DFT results

r2SCAN+SOC run on trigonal C3 Hf2 Nb1 (P-3m1), (10-10) surface plane, film thickness 5.6 Å (remark: doubtful: it includes the strain energy of another functional's geometry) finished: surface energy = 3.61 J/m²
r2SCAN+D3(BJ) run on CuSn2As3 (Cc), (010) surface, 6.2 Å film finished: surface energy = 0.80 J/m²
vdW-DF3-opt1 run on monoclinic Au3 Sb2 Sn2 (C2/m), (110) surface plane, film thickness 12.1 Å (remark: doubtful: it includes the strain energy of another functional's geometry) finished: surface energy = 0.72 J/m²
r2SCAN+D3(BJ)-ATM run on hexagonal C2 Ga1 Se1 Ti4 (P-6m2), (11-20) surface plane, film thickness 4.7 Å finished: surface energy = 2.42 J/m²
optB88-vdW run on monoclinic Ba2 Li2 S5 Zr1 (C2/m), (010) surface plane, film thickness 4.0 Å (remark: doubtful: it includes the strain energy of another functional's geometry) finished: surface energy = 0.63 J/m²
DFT-HSE06 run on tetragonal In1 N3 Sc2 (P4/nmm), (001) surface plane, film thickness 13.6 Å finished: surface energy = 0.88 J/m²
r2SCAN+D3(BJ) run on orthorhombic Cd2 S1 Te1 (Pmn21), (100) surface plane, film thickness 6.5 Å finished: surface energy = 0.46 J/m²
revTPSS run on hexagonal Ca1 Sb1 (P63/mmc), (10-10) surface plane, film thickness 16.4 Å (remark: doubtful: it includes the strain energy of another functional's geometry) finished: surface energy = 0.45 J/m²